Calculated properties

When a neutral Co vacancy (site 2 of 4) in Sc3ZrCo8 [R3m] (36-atom cell, from the pure elements) is calculated with r2SCAN+rVV10, the formation energy is 1.94 eV. When a sheet of Hf2Ti2Se5Te3 [Pm] (1 layer) is calculated with DFT (r2SCAN), the density of states within about 0.2 eV of the Fermi level is 0.279 states/eV per atom. When a neutral Si-on-Ge antisite (site 1 of 2) in Ge3Si5 [P-4m2] (32-atom cell, Ge-rich) is calculated with DFT-PBEsol, the formation energy is -0.06 eV. When InB4Sb5 [Cm] is calculated with r2SCAN+SOC, the density of states within about 0.4 eV of the Fermi level is 0.088 states/eV per atom.